Compound	Symmetry	Functional	Remark	Top optical phonon [cm⁻¹]
MgYNO	Pca2_1	PBEsol	without LO-TO splitting	610
HfFe4Pd	F-43m	PBEsol	without LO-TO splitting	370
HfZrInAl	P4mm	PET-OMAD-S (machine-learned potential)	without LO-TO splitting	316
PtCuGaCd	F-43m	HSE06	without LO-TO splitting	166